Simulation summary

| compound | space group | case | theory | result |
|---|---|---|---|---|
| CV2 | - | (110) slab, about 7 Å thick | HSE | E_vac − EF 2.86 eV |
| PSbSnSr2 | P2_1/m | - | PET-OMat-S (machine-learned potential) | B0 30 GPa |